{"compound": "Ag1 Co1 Ti2", "space_group": "#123", "method": "r²SCAN", "ρλ along the worst axis [×10⁻¹⁶ Ω m²]": 14.5, "current spin polarization [%]": 47}
{"compound": "Au4 In3 Sn1", "space_group": "#25", "method": "r²SCAN", "ρλ along the worst axis [×10⁻¹⁶ Ω m²]": 17.0}
{"compound": "Au5 Zn2", "space_group": "#15", "method": "r²SCAN", "ρλ along the worst axis [×10⁻¹⁶ Ω m²]": 16.9}
{"compound": "Gd3 Os1", "space_group": "#62", "method": "r²SCAN", "ρλ along the worst axis [×10⁻¹⁶ Ω m²]": 60.5}
{"compound": "Cu5 Mg1", "space_group": "#12", "method": "r²SCAN", "ρλ along the worst axis [×10⁻¹⁶ Ω m²]": 9.28}
{"compound": "C2 P1 Se3 Y6", "space_group": "#12", "method": "r²SCAN", "ρλ along the worst axis [×10⁻¹⁶ Ω m²]": 51.0}
{"compound": "Ca3Pd2Ga9", "space_group": "Immm", "method": "r²SCAN", "ρλ along the worst axis [×10⁻¹⁶ Ω m²]": 25.1}
{"compound": "C4 Rh1 Y3", "space_group": "#71", "method": "r²SCAN", "ρλ along the worst axis [×10⁻¹⁶ Ω m²]": 63.4}
{"compound": "Rh3 Ta1", "space_group": "#166", "method": "r²SCAN", "ρλ along the worst axis [×10⁻¹⁶ Ω m²]": 17.6}
{"compound": "Sn5GeSb4", "space_group": "I4/mmm", "method": "r2SCAN+rVV10", "ρλ along the worst axis [×10⁻¹⁶ Ω m²]": 11.0}
{"compound": "CaAu3Ge", "space_group": "I4mm", "method": "r²SCAN", "ρλ along the worst axis [×10⁻¹⁶ Ω m²]": 15.1}
{"compound": "As1 La4 P1 Te2", "space_group": "#10", "method": "r2SCAN+rVV10", "ρλ along the worst axis [×10⁻¹⁶ Ω m²]": 33.8}
{"compound": "Li2 O6 Os1 Ti1", "space_group": "#146", "method": "r²SCAN", "ρλ along the worst axis [×10⁻¹⁶ Ω m²]": 52.4}
{"compound": "C1 Ge3 Tb5", "space_group": "#193", "method": "r²SCAN", "ρλ along the worst axis [×10⁻¹⁶ Ω m²]": 73.7}
{"compound": "Hf4RhIr3", "space_group": "I4/mmm", "method": "r²SCAN", "ρλ along the worst axis [×10⁻¹⁶ Ω m²]": 15.1}
{"compound": "B3 Ni1 V1", "space_group": "#63", "method": "r²SCAN", "ρλ along the worst axis [×10⁻¹⁶ Ω m²]": 28.7}
{"compound": "BaGa2Sn6", "space_group": "P4/mmm", "method": "r²SCAN", "ρλ along the worst axis [×10⁻¹⁶ Ω m²]": 19.0}
{"compound": "Ca3Pd2Ag7", "space_group": "R-3m", "method": "r²SCAN", "ρλ along the worst axis [×10⁻¹⁶ Ω m²]": 14.7}
{"compound": "La1 Mo1 P2 Ru1", "space_group": "#119", "method": "r²SCAN", "ρλ along the worst axis [×10⁻¹⁶ Ω m²]": 18.9}
{"compound": "Ag3InSn2", "space_group": "Cmcm", "method": "r²SCAN", "ρλ along the worst axis [×10⁻¹⁶ Ω m²]": 15.2}
{"compound": "Ir1 La1 Sn2", "space_group": "#71", "method": "r²SCAN", "ρλ along the worst axis [×10⁻¹⁶ Ω m²]": 63.5}
{"compound": "Au1 Rh6 Ti5", "space_group": "#71", "method": "r²SCAN", "ρλ along the worst axis [×10⁻¹⁶ Ω m²]": 26.5}
{"compound": "Ca5 Ga5 Sn1", "space_group": "#187", "method": "r²SCAN", "ρλ along the worst axis [×10⁻¹⁶ Ω m²]": 39.1}
{"compound": "Cu1 Fe1 Ir2", "space_group": "#12", "method": "r²SCAN", "ρλ along the worst axis [×10⁻¹⁶ Ω m²]": 13.9}